WC gives a (100) film of Ta4Cr (about 7 Å thick ({210} on the underlying cubic axes)) a calculated bandgap of 0.00 eV.

HLE17 gives the (110) surface of NiAl5 (P4/mmm) (7.9 Å film) a calculated bandgap of 0.00 eV.

HSE06+D3 gives an ultrathin sheet of monoclinic Hf2SnSSe5 (Cm) (2 layers) a calculated bandgap of 0.93 eV.

DFT (LDA) predicts that the (10-10) facet of hexagonal Zr2Ga (P6_3/mmc) (16.7 Å film) has a calculated bandgap of 0.00 eV. In the lab, bulk Zr2Ga (C16, I4/mcm) shows a band gap of 0 eV (a metal, no gap).

hybrid DFT (HSE06) predicts that the (100) surface of TbNi2B2C (I4/mmm) (7.0 Å film) has a calculated bandgap of 0.00 eV.

hybrid DFT (HSE06) predicts that the (100) facet of orthorhombic GaB2As2Sb (Imm2) (3.5 Å film) has a calculated bandgap of 1.83 eV.

sX-LDA gives the (100) facet of tetragonal BeZn4S5 (I-4m2) (7.4 Å film) a calculated bandgap of 3.60 eV.

DFT-PBEsol predicts that a (001) slab of TiZnBi (about 14 Å thick ({001} on the underlying tetragonal axes), with Sn for the outermost Bi) has a calculated bandgap of 0.00 eV.